{"compound": "rock-salt YSe", "system": "P replacing Se, with 25% phosphorus", "method": "r²SCAN", "lattice constant a [Å]": 5.735, "mean dopant–neighbour distance over the 6 closest atoms [Å]": 2.867, "volume change per atom [%]": -1.278}
{"compound": "Ga5AlAs4Sb2", "space_group": "P1, No. 1", "system": "Cd replacing Ga (site 3 of 5), sublattice concentration 1/10", "method": "r²SCAN", "lattice constant a [Å]": 4.085, "lattice parameter b [Å]": 7.227, "lattice constant c [Å]": 11.03, "mean dopant–neighbour distance over the 4 closest atoms [Å]": 2.640, "volume change per atom [%]": 1.317}